Calculated properties

| crystal | case | functional | remark | vertical level above valence band of GaN (charge -1 to -2) [eV] | relaxation energy after the vertical transition (charge -1 to -2) [eV] | vertical level above valence band of GaN (charge -2 to -1) [eV] | relaxation energy after the vertical transition (charge -2 to -1) [eV] | mass-weighted displacement ΔQ between the charge states (-1/-2) [amu^½ Å] |
|---|---|---|---|---|---|---|---|---|
| a Ga vacancy near the interface of pseudomorphic Al0.5Ga0.5N on GaN(0001) | 6.2 Å into the GaN from interface 1, the Ga face, (0001), of GaN against Al0.5Ga0.5N, at a site bonded to 4 N | HSE06 | one site in one model; this method missed its lab check | 2.43 | 0.60 | 1.29 | 0.54 | 1.8 |